Simulation summary

compound, space group, theory, remark, bulk modulus [GPa], measured
Al4In2WO12, P1, MACE-MPA-0+D3(BJ) (machine-learned potential), -, 181, -
Ge2 Se1 Sn1 Te2, Cm, MACE-MPA-0 (machine-learned potential), -, 26, -
S1 Sb2 Se1 Te1, R3m, PBE+D3(BJ), -, 39, -
Cr1 Cs1 F6 K1 Rb1, F4̄3m, MACE-MPA-0 (machine-learned potential), -, 27, -
Eu1 Pb1 S2, R3̄m, MACE-MPA-0 (machine-learned potential), -, 52, -
ordered Hf₀.₅Ti₀.₅Ge, Pmma, MACE-MPA-0 (machine-learned potential), doubtful, 129, -
Al1 In1 O3, R3c, SevenNet-l3i5 (machine-learned potential), -, 167, -
As1 Fe6 Ni2 P3, Pm, MACE-MPA-0 (machine-learned potential), -, 140, -
Al1 In1 N8 Sc4 Y2, P1̄, MACE-MPA-0 (machine-learned potential), -, 176, -
Ga1 In3 N6 Sc2, Cm, PET-OMAD-S (machine-learned potential), -, 142, -
Al1 B2 In1 P4, Amm2, PBEsol, -, 108, -
ordered Sn₀.₀₆₂₅Si₀.₄₃₇₅Ge₀.₅, F4̄3m, MACE-MPA-0 (machine-learned potential), -, 70, -
In3GaP4, P-43m, PET-OMat-S (machine-learned potential), -, 62, -
Al1 Li4 O6 Ta1, Amm2, SevenNet-0 (machine-learned potential), -, 82, -
cadmium metatantalate, C2/m, PBEsol, -, 116, -
Co1 Ni1 Pt6 Si8, Cm, PET-OMat-S (machine-learned potential), -, 175, -
chalcopyrite copper indium diselenide, -, LDA, -, 68, bulk modulus 62 GPa (chalcopyrite)
Al4P3As, Amm2, MACE-MPA-0 (machine-learned potential), -, 95, -
Bi4 Sb2 Te9, C2/m, MACE-MPA-0+D3(BJ) (machine-learned potential), -, 39, -
Al2 B1 Ga3 N6, P3m1, PET-OMat-S (machine-learned potential), -, 195, -
B6N3As2P, P31m, PET-OMat-S (machine-learned potential), -, 187, -
zinc silicate, Pbam, MACE-MPA-0 (machine-learned potential), -, 174, -
InSc2AlO6, Cm, MACE-MPA-0 (machine-learned potential), -, 128, -
ordered CaAs₂.₅P₀.₅, Cm, PET-OMAD-S (machine-learned potential), -, 47, -